First-principles data

wurtzite GaAs, -2.25% [11-20] uniaxial strain, lateral dimensions fixed by DFT-LDA => mean nearest-neighbor separation 2.412 Å, d_min(As–first shell) 2.412 Å, largest As–ligand distance in the first coordination shell 2.435 Å
ZnLa2O4 in No. 139, applied [110]–[001] shear of +2.25% by DFT (PBEsol) => mean nearest-neighbor separation 2.134 Å, d_min(La–first shell) 2.275 Å, largest La–ligand distance in the first coordination shell 2.275 Å
MnCoNi2 in Pmmm, +1% uniaxial strain along [001], other dimensions held by DFT (PBEsol) => mean nearest-neighbor separation 2.450 Å, d_min(Co–first shell) 2.462 Å, largest Co–ligand distance in the first coordination shell 2.495 Å
HAlO2 in No. 36, (010) plane strained biaxially by +1.6%, remaining dimensions unchanged by PBE+D3(BJ) => mean nearest-neighbor separation 1.462 Å, d_min(O–first shell) 1.009 Å, largest O–ligand distance in the first coordination shell 1.965 Å